{"compound": "wurtzite AlN", "space_group": "P63mc", "system": "Mn on Al's site, charge +2, 2 unpaired electrons, no free-carrier scattering, 1e20 defects/cm³, 300 K, relaxation-time approximation", "method": "PBEsol (partly with r2SCAN force constants) + T-matrix and Boltzmann transport", "remark": "the same calculation in r2SCAN missed its lab check on dopants that give free carriers; the defect's scattering is probably a little low; leaves out scattering by the defect's spin or reorientation", "frequency up to which the spectral thermal conductivity integrates to 50% of κ_lat [THz]": 3.4, "phonon mean free path ℓ at which the normalised accumulated κ is 50% [nm]": 490}
{"compound": "gallium arsenide (GaAs)", "system": "substitutional O on the As site (O_As), defect charge +1, conc. 1E20 cm-3, temp. 300 K, relaxation-time approx., w/o free-carrier scattering", "method": "r2SCAN + T-matrix and Boltzmann transport", "remark": "this method missed its lab check on dopants that give free carriers; the defect's scattering is probably a little low", "frequency up to which the spectral thermal conductivity integrates to 50% of κ_lat [THz]": 1.4, "phonon mean free path ℓ at which the normalised accumulated κ is 50% [nm]": 120}
{"compound": "β-Ga2O3", "space_group": "C2/m", "system": "Sb on Ga's site, octahedral Ga site, charge +2, no free-carrier scattering, 1e20 defects/cm³, 300 K, relaxation-time approximation", "method": "HSE06 (partly with r2SCAN force constants) + T-matrix and Boltzmann transport", "remark": "the same calculation in r2SCAN missed its lab check on dopants that give free carriers; the defect's scattering is probably a little low", "frequency up to which the spectral thermal conductivity integrates to 50% of κ_lat [THz]": 2.1, "phonon mean free path ℓ at which the normalised accumulated κ is 50% [nm]": 74}
{"compound": "cubic BN", "system": "zinc-on-boron substitution, charge state +1, 2 unpaired electrons, free-carrier scattering neglected, defect concentration 1 × 10²⁰ cm⁻³, T = 300 K, RTA", "method": "PBEsol (partly with r2SCAN force constants) + T-matrix and Boltzmann transport", "remark": "the same calculation in r2SCAN missed its lab check on dopants that give free carriers; the defect's scattering is probably a little low; leaves out scattering by the defect's spin or reorientation; rough, as its spin state depends on the k-points", "frequency up to which the spectral thermal conductivity integrates to 50% of κ_lat [THz]": 11, "phonon mean free path ℓ at which the normalised accumulated κ is 50% [nm]": 83}
{"compound": "diamond cubic Si", "space_group": "Fd-3m", "system": "Co on Si's site, charge +1, no free-carrier scattering, 1e20 defects/cm³, 300 K, relaxation-time approximation", "method": "HSE06 (partly with r2SCAN force constants) + T-matrix and Boltzmann transport", "remark": "the same calculation in r2SCAN missed its lab check on dopants that give free carriers; from a small supercell, whose images affect the defect strongly", "frequency up to which the spectral thermal conductivity integrates to 50% of κ_lat [THz]": 1.6, "phonon mean free path ℓ at which the normalised accumulated κ is 50% [nm]": 1800}
{"compound": "3C-silicon carbide", "space_group": "F4̄3m", "system": "substitutional Ni on the C site (Ni_C), uncharged defects at 1E20/cm3, 300 K, relaxation-time approx.", "method": "PBEsol (partly with r2SCAN force constants) + T-matrix and Boltzmann transport", "remark": "the same calculation in r2SCAN missed its lab check; may not be converged in the phonon mesh; from a small supercell, whose images affect the defect strongly; the force constants are rough", "frequency up to which the spectral thermal conductivity integrates to 50% of κ_lat [THz]": 4.8, "phonon mean free path ℓ at which the normalised accumulated κ is 50% [nm]": 86}
{"compound": "β-silicon nitride", "system": "substitutional Hf on the Si site (Hf_Si), uncharged defects at 1E20/cm3, 300 K, relaxation-time approx.", "method": "PBEsol (partly with r2SCAN force constants) + T-matrix and Boltzmann transport", "remark": "the same calculation in r2SCAN missed its lab check; this method makes the pure crystal's conductivity far too high", "frequency up to which the spectral thermal conductivity integrates to 50% of κ_lat [THz]": 5.9, "phonon mean free path ℓ at which the normalised accumulated κ is 50% [nm]": 31}
{"compound": "AlSb", "space_group": "F-43m", "system": "300 K, relaxation-time approximation", "method": "r2SCAN + Boltzmann transport (3- and 4-phonon and isotope scattering)", "frequency up to which the spectral thermal conductivity integrates to 10% of κ_lat [THz]": 0.67, "frequency up to which the spectral thermal conductivity integrates to 50% of κ_lat [THz]": 1.9, "frequency up to which the spectral thermal conductivity integrates to 90% of κ_lat [THz]": 3.1}
{"compound": "α-Al2O3", "space_group": "R-3c", "system": "Si on Al's site, charge -1, no free-carrier scattering, 1e20 defects/cm³, 300 K, relaxation-time approximation", "method": "PBEsol (partly with r2SCAN force constants) + T-matrix and Boltzmann transport", "remark": "the same calculation in r2SCAN missed its lab check on dopants that give free carriers; the defect's scattering is probably a little low; rough, as a distortion around the defect is nearly unstable", "frequency up to which the spectral thermal conductivity integrates to 50% of κ_lat [THz]": 5.2, "phonon mean free path ℓ at which the normalised accumulated κ is 50% [nm]": 25}
{"compound": "zinc-blende GeSi", "space_group": "F4̄3m", "system": "substitutional Fe on the Ge site (Fe_Ge), BTE-RTA at 300 K, ordered configuration, neutral defect density 1 × 10^20 cm^-3", "method": "r2SCAN + T-matrix and Boltzmann transport", "remark": "this method missed its lab check; the real, disordered material conducts heat much less well", "frequency up to which the spectral thermal conductivity integrates to 50% of κ_lat [THz]": 1.9, "phonon mean free path ℓ at which the normalised accumulated κ is 50% [nm]": 760}
{"compound": "cubic diamond (carbon)", "system": "substitutional Cd atom (Cd_C), defect charge -2, conc. 1E20 cm-3, temp. 300 K, relaxation-time approx., w/o free-carrier scattering", "method": "r2SCAN + T-matrix and Boltzmann transport", "remark": "this method missed its lab check on dopants that give free carriers", "frequency up to which the spectral thermal conductivity integrates to 50% of κ_lat [THz]": 12, "phonon mean free path ℓ at which the normalised accumulated κ is 50% [nm]": 140}
{"compound": "cubic BAs", "space_group": "F-43m", "system": "Mg on B's site, charge -1, no free-carrier scattering, 1e20 defects/cm³, 300 K, relaxation-time approximation", "method": "HSE06 (partly with r2SCAN force constants) + T-matrix and Boltzmann transport", "remark": "the same calculation in r2SCAN missed its lab check on dopants that give free carriers", "frequency up to which the spectral thermal conductivity integrates to 50% of κ_lat [THz]": 2.4, "phonon mean free path ℓ at which the normalised accumulated κ is 50% [nm]": 380}
{"compound": "gallium nitride (GaN)", "system": "substitutional F on the N site (F_N), 1×10²⁰ cm⁻³ neutral defects, fluorine relaxed off-site into a vacancy–interstitial-like configuration, at 300 K in the relaxation time approximation", "method": "PBEsol (partly with r2SCAN force constants) + T-matrix and Boltzmann transport", "remark": "the same calculation in r2SCAN missed its lab check", "frequency up to which the spectral thermal conductivity integrates to 50% of κ_lat [THz]": 3.0, "phonon mean free path ℓ at which the normalised accumulated κ is 50% [nm]": 100}
{"compound": "zinc-blende boron phosphide", "space_group": "F4̄3m", "system": "substitutional As on the B site (As_B), defect charge +2, conc. 1E20 cm-3, temp. 300 K, relaxation-time approx., w/o free-carrier scattering", "method": "r2SCAN + T-matrix and Boltzmann transport", "remark": "this method missed its lab check on dopants that give free carriers", "frequency up to which the spectral thermal conductivity integrates to 50% of κ_lat [THz]": 3.5, "phonon mean free path ℓ at which the normalised accumulated κ is 50% [nm]": 380}
{"compound": "wurtzite beryllium oxide", "system": "substitutional Mg on the Be site (Mg_Be), uncharged defects at 1E20/cm3, 300 K, relaxation-time approx.", "method": "PBEsol (partly with r2SCAN force constants) + T-matrix and Boltzmann transport", "remark": "the same calculation in r2SCAN missed its lab check", "frequency up to which the spectral thermal conductivity integrates to 50% of κ_lat [THz]": 9.8, "phonon mean free path ℓ at which the normalised accumulated κ is 50% [nm]": 55}
{"compound": "gallium phosphide (GaP)", "system": "substitutional H on the P site (H_P), 1×10²⁰ cm⁻³ neutral defects, hydrogen relaxed off-site into a vacancy–interstitial-like configuration, at 300 K in the relaxation time approximation", "method": "HSE06 (partly with r2SCAN force constants) + T-matrix and Boltzmann transport", "remark": "the same calculation in r2SCAN missed its lab check", "frequency up to which the spectral thermal conductivity integrates to 50% of κ_lat [THz]": 1.2, "phonon mean free path ℓ at which the normalised accumulated κ is 50% [nm]": 800}
{"compound": "indium arsenide (InAs)", "system": "substitutional Zr on the In site (Zr_In), defect charge +1, conc. 1E20 cm-3, temp. 300 K, relaxation-time approx., w/o free-carrier scattering", "method": "PBEsol (partly with r2SCAN force constants) + T-matrix and Boltzmann transport", "remark": "the same calculation in r2SCAN missed its lab check on dopants that give free carriers; the defect's scattering is probably a little low; the host's gap nearly or wholly closes in this functional", "frequency up to which the spectral thermal conductivity integrates to 50% of κ_lat [THz]": 0.88, "phonon mean free path ℓ at which the normalised accumulated κ is 50% [nm]": 240}
{"compound": "indium gallium zinc oxide (ZnInGaO₄)", "space_group": "R3m", "system": "substitutional W on the Ga site (W_Ga), single-mode RTA at T = 300 K, ordered approximant, net defect charge +3 e, 1×10²⁶ defects/m³, e-ph scattering omitted", "method": "r2SCAN + T-matrix and Boltzmann transport", "remark": "this method missed its lab check on dopants that give free carriers; the defect's scattering is probably a little low; the real, disordered material conducts heat much less well", "frequency up to which the spectral thermal conductivity integrates to 50% of κ_lat [THz]": 1.3, "phonon mean free path ℓ at which the normalised accumulated κ is 50% [nm]": 250}
{"compound": "aluminum arsenide (AlAs)", "system": "Fe interstitial (Feᵢ), neutral charge state, spin moment 2 μ_B, defect density 1×10²⁰ cm⁻³, within the RTA at 300 K", "method": "r2SCAN + T-matrix and Boltzmann transport", "remark": "this method missed its lab check; leaves out scattering by the defect's spin or reorientation", "frequency up to which the spectral thermal conductivity integrates to 50% of κ_lat [THz]": 1.9, "phonon mean free path ℓ at which the normalised accumulated κ is 50% [nm]": 250}
{"compound": "tetragonal rutile SnO₂", "system": "erbium-on-tin substitution, charge state -1, free-carrier scattering neglected, defect concentration 1 × 10²⁰ cm⁻³, T = 300 K, RTA", "method": "r2SCAN + T-matrix and Boltzmann transport", "remark": "this method missed its lab check on dopants that give free carriers; the defect's scattering is probably a little low", "frequency up to which the spectral thermal conductivity integrates to 50% of κ_lat [THz]": 2.9, "phonon mean free path ℓ at which the normalised accumulated κ is 50% [nm]": 62}
{"compound": "baddeleyite-type hafnia", "system": "substitutional La on the Hf site (La_Hf), defect charge -1, conc. 1E20 cm-3, temp. 300 K, relaxation-time approx., w/o free-carrier scattering", "method": "HSE06 (partly with r2SCAN force constants) + T-matrix and Boltzmann transport", "remark": "the same calculation in r2SCAN missed its lab check on dopants that give free carriers; the defect's scattering is probably a little low; the host's anharmonic force constants fit less well than usual", "frequency up to which the spectral thermal conductivity integrates to 50% of κ_lat [THz]": 2.2, "phonon mean free path ℓ at which the normalised accumulated κ is 50% [nm]": 37}